Q: What does DFT (PBEsol) give for CuAu-ordered Ga2PAs (under biaxial strain of +1% in the (001) plane)?
A: The atomic volume is 22 Å3/atom.

Q: What does SevenNet-l3i5 (machine-learned potential) give for TiCa3N3 (space group Cmcm, orthorhombic)?
A: The atomic volume is 17 Å3/atom.

Task: estimate the HSEsol result for In7Ti (space group Fm-3m, cubic).
Answer: atomic volume 23 Å3/atom

Task: estimate the BLYP+D3(BJ) result for Zn3SSeTe (space group Imm2, orthorhombic).
Answer: atomic volume 24 Å3/atom